First-principles data

According to HSE06, the Cl_S-V_S associate in 2H-S2W (space group P63/mmc, hexagonal) has a total magnetization for charge state q = +1 of 0 μB, a total magnetization for charge state q = 0 of 1 μB and a total magnetization for charge state q = -1 of 0 μB.